DFT results

Q: What does r2SCAN-L give for Zr2MgC (P6_3/mmc)?
A: The volume per atom is 18.9 Å^3/atom.

Task: estimate the hybrid DFT (HSE06) result for NiAs-type magnesium selenide.
Answer: volume per atom 20.4 Å^3/atom